- slab model of the tetragonal HfO$_2$ (110) surface (P42/nmc, free-standing, 3 cation layers), indexed on a 3.6 × 3.6 × 5.2 Å cell, bare: PBEsol on r²SCAN+rVV10 geometries (remark: not checked against measurements) energy of the crystal that it was cut from relative to the bulk monoclinic (P21/c) phase 134.8 meV per cation
- freestanding ZrO$_2$ thin film with (111) surfaces and 5 cation layers derived from the cubic P-43m structure, with 4 H2O taken up on each face per 45 Å² cell: PBEsol on r²SCAN+rVV10 geometries (remark: not checked against measurements) energy of the crystal that it was cut from relative to the bulk monoclinic (P21/c) phase 100.1 meV per cation